We ran HSE06 on the (100) surface plane of tetragonal MnPd2Ga (I4/mmm, #139) (4.0 Å thick film) and found that its work function is 4.2 eV. When the (001) surface plane of orthorhombic YWN2 (Pnma, #62) (5.2 Å thick film) is calculated with r2SCAN+D3(BJ)-ATM, the work function is 4.3 eV. When the (100) surface plane of tetragonal AgAl3 (P4/nmm, #129) (7.2 Å thick film) is calculated with r2SCAN+D4, the work function is 4.1 eV. We ran PBEsol on the (11-20) surface plane of rhombohedral AlBiS2 (R-3m, #166) (8.7 Å thick film) and found that its work function is 4.8 eV. When the (110) surface of WNi3Zn2 (P4/mmm) (7.5 Å film) is calculated with r2SCAN, the work function is 4.7 eV. When the (110) surface of HfPdCu (P4/mmm) (4.7 Å film) is calculated with HSE06, the work function is 4.0 eV. We ran HSE06 on a slab cut parallel to the (10-10) plane of HfAgZn (roughly 13 angstroms thick, using the ordered phase's crystallographic axes, outermost silver atoms replaced by cadmium) and found that its work function is 4.3 eV. When the (100) surface plane of monoclinic W3Al8 (C2/m, #12) (8.9 Å thick film) is calculated with EV93, the work function is 3.9 eV. When a free-standing 2D crystal of tetragonal Ni5AlSe2 (I4/mmm, #139) (N = 2 layers) is calculated with r2SCAN+rVV10, the work function is 4.9 eV. We ran HSE06 on a (11-20) film of SrSn2Ge2 (about 10 Å thick (on the ordered crystal's own axes)) (remark: doubtful: this k-mesh is coarse for a metal) and found that its work function is 3.8 eV. We ran HSE06 on the (10-10) surface plane of hexagonal ScZnIn (P-62m, #189) (13.1 Å thick film) and found that its work function is 4.0 eV. When the (101) surface of CaNi4Sn2 (I4/mcm) (8.1 Å film) is calculated with HSEsol, the work function is 4.0 eV. We ran MGGAC on the (110) surface plane of tetragonal Ta4Ru (I4/m, #87) (10.2 Å thick film) and found that its work function is 4.1 eV. We ran HSE06 on the (100) surface plane of tetragonal FeIrPt6 (I4/mmm, #139) (7.7 Å thick film) (remark: doubtful) and found that its work function is 5.3 eV. When the (110) surface plane of orthorhombic MoPt (Pmma, #51) (5.8 Å thick film) is calculated with HSEsol, the work function is 4.6 eV. When the (100) surface plane of tetragonal LaRuGe (P4/nmm, #129) (17.2 Å thick film) is calculated with r2SCAN, the work function is 3.2 eV. We ran HSE06 on the (11-20) surface plane of rhombohedral Mg2YPd4Al (R-3m, #166) (9.0 Å thick film) and found that its work function is 3.9 eV. When the (110) surface plane of cubic TaMnRuGa (F-43m, #216) (6.4 Å thick film) is calculated with PBEsol, the work function is 4.8 eV. We ran rVV10 on the (001) surface plane of tetragonal RuRh4 (I4/m, #87) (3.8 Å thick film) and found that its work function is 5.4 eV. When the (010) surface plane of monoclinic Au6AgIn3 (P21/m, #11) (4.6 Å thick film) is calculated with optB86b-vdW, the work function is 4.6 eV. When the (110) surface of PdNiSb (F-43m) (10.4 Å film) is calculated with HSE06, the work function is 4.7 eV. When a slab cut parallel to the (100) plane of BaTiNiAs2 (around 12 angstroms thick, outermost titanium swapped out for hafnium) is calculated with r2SCAN (remark: doubtful), the work function is 3.9 eV. We ran PBEsol on a slab cut parallel to the (001) plane of ZrS2 (zirconium disulphide) (around 13 angstroms thick, outermost sulfur swapped out for tellurium) and found that its work function is 5.2 eV. When the (11-20) surface of AuIn2SnBi (P3m1) (4.5 Å film) is calculated with LDA (remark: doubtful), the work function is 4.3 eV. When the (10-11) surface plane of rhombohedral MnPt2Al4 (R-3m, #166) (10.8 Å thick film) is calculated with BEEF-vdW, the work function is 4.5 eV. When the (110) surface plane of tetragonal Cr3Si4 (I4/mmm, #139) (4.3 Å thick film) is calculated with mBEEF, the work function is 4.6 eV. When a free-standing 2D crystal of monoclinic TiCo2Se3 (P21/m, #11) (N = 2 layers) is calculated with GAM, the work function is 4.7 eV. When the (0001) surface plane of rhombohedral Ta2Nb5 (R-3m, #166) (13.3 Å thick film) is calculated with HSE12s, the work function is 3.9 eV. We ran HISS+SOC on the (100) surface plane of orthorhombic LuAu3 (Pmmn, #59) (7.4 Å thick film) and found that its work function is 4.3 eV. We ran HSE06 on the (100) surface of SrCo2Ga5 (Immm) (9.9 Å film) and found that its work function is 4.0 eV. When the (101) surface plane of tetragonal Mg2Au3Bi (P4/mmm, #123) (9.5 Å thick film) is calculated with r2SCAN, the work function is 3.9 eV. We ran HISS on the (100) surface plane of tetragonal ScRu2P2 (I4/mmm, #139) (6.0 Å thick film) and found that its work function is 4.6 eV.